Computed values

HfNbTi$_2$C$_4$(010) (Cm, no. 8), 6.3-Å-thick slab | r2SCAN+D3(BJ)-ATM | surface energy γ: 3.85 J m-2
GeSi$_3$ (Pm, no. 6), P substitutional on Ge (next to 4 Si), sublattice concentration 1/8 | HSE06 | substitutional energy: 0.34 eV
Ni$_3$In(10$\bar{1}$0) (P6$_3$/mmc, no. 194), 4.6-Å-thick slab | BEEF-vdW (remark: doubtful: it includes the strain energy of another functional's geometry) | surface energy γ: 1.22 J m-2
Mg2Au2Ag3 (C2/m), (100) surface, 8.8 Å film | r2SCAN | average nearest-neighbour interatomic distance: 2.762 angstrom | slab thickness d between the centres of the outermost atoms: 7.794 angstrom | shortest interatomic distance: 2.703 angstrom